[r2SCAN] a-In–Ga–Zn–O with cation ratio In:Ga:Zn = 2:1:1, O atom (bonded to 1 Ga and 2 Zn; to 2 Ga and 2 Zn without the defect; 2.74 Å from the defect) at an O vacancy holding one H (charge -1; as H on metal; the missing O was bonded to 1 In, 2 Ga and 1 Zn; nearest metals Ga at 1.6 Å, Ga at 1.6 Å, Zn at 2.1 Å, In at 2.1 Å and In at 3.7 Å) (remark: such values missed their lab check; a learned potential made the glass; it may ionize in a larger cell; metals trap two of the electrons, and in HSE06 such forms are almost never as stable as charge +1): ¹⁷O C_Q = -4.15 MHz, η (EFG) = 0.71
[HSE06] In monovacancy near the interface of Al₂O₃-capped, As-terminated In₀.₅Ga₀.₅As(001), 8.4 Å into the In0.5Ga0.5As from interface 2, the lower As-terminated (001) face of In0.5Ga0.5As against Al2O3, at a site bonded to 4 As, Fermi level at the VBM of In0.5Ga0.5As, against tetragonal In (remark: one site in one model; the defect moves or rebonds away from this site; not converged with the cell's size; a hybrid's energy for a metal is a doubtful reference; not checked against measurements): formation energy of the defect with charge q = +1 = 2.86 eV
[rev-vdW-DF2] SiH₃CH₃* → SiH₂CH₃* + H* on Si-terminated C54-TiSi₂(111) with 5.9 I/nm² preadsorbed, supercell area of 1.36 nm² (remark: not checked against measurements; the surface itself rearranges; the layer has a lower arrangement that the search missed): ΔEr (each adsorbed species calculated separately) = -0.24 eV
[PBEsol on HSE06 geometries] sapphire (Al₂O₃), Cuᵢ-N_{O} associate, charge +2, spin 1, about C1 symmetry, nucleus: Cu with 5 O at 1.93 to 2.01 Å, 1 N at 1.94 Å and 2 Al at 2.26 to 2.28 Å, part of the defect and with the most spin: Voronoi spin population of the atom = 0.807 electrons